Simulation summary

According to DFT-HSE06, P substituting for O (site 4 of 4) in KSO4 (space group P-1) (1 in 16) has a calculated largest spacing between adjacent energy levels near the Fermi level of 2.781 eV, a calculated gap between the highest occupied and lowest unoccupied levels of 2.781 eV, a net μ_spin per cell of 1 μB and a largest on-site spin moment of 0.204 μB.

According to B3LYP+SOC, FeSb₄ (space group C2, monoclinic) has a calculated largest spacing between adjacent energy levels near the Fermi level of 1.256 eV and a calculated gap between the highest occupied and lowest unoccupied levels of 1.256 eV.

In the lab, Cu2ZnGeS4 (Pmn21) shows a band gap of 2.04 eV (orthorhombic). According to WC, wurtzite-stannite Cu₂ZnGeS₄ has a calculated largest spacing between adjacent energy levels near the Fermi level of 0.520 eV and a calculated gap between the highest occupied and lowest unoccupied levels of 0.520 eV.

According to DFT-HSE06, I substituting for Cl in AcSCl (space group F-43m) (1 in 16) has a calculated largest spacing between adjacent energy levels near the Fermi level of 4.272 eV and a calculated gap between the highest occupied and lowest unoccupied levels of 4.272 eV.

At the optPBE-vdW level, TiGaF5 (space group C2/c) shows a calculated largest spacing between adjacent energy levels near the Fermi level of 1.656 eV and a calculated gap between the highest occupied and lowest unoccupied levels of 1.656 eV.

In experiments on undoped CdSiAs2 (chalcopyrite, I-42d), the band gap is 1.55 eV (298 K, direct). According to DFT-r2SCAN, vanadium incorporated on the cadmium sublattice in chalcopyrite CdSiAs₂ (1-in-8 replacement) has a calculated largest spacing between adjacent energy levels near the Fermi level of 0.629 eV and a calculated gap between the highest occupied and lowest unoccupied levels of 0.000 eV.

At the DFT-r2SCAN level, neutral Va(Ca) in Ca₆Sn₂O (space group P3̄m1, trigonal) (27-atom supercell) shows a calculated largest spacing between adjacent energy levels near the Fermi level of 0.302 eV and a calculated gap between the highest occupied and lowest unoccupied levels of 0.000 eV.

At the DFT-HSE06 level, Ti(Si) in thortveitite-type Y₂Si₂O₇ (1-in-6 replacement) shows a calculated largest spacing between adjacent energy levels near the Fermi level of 6.461 eV and a calculated gap between the highest occupied and lowest unoccupied levels of 6.461 eV.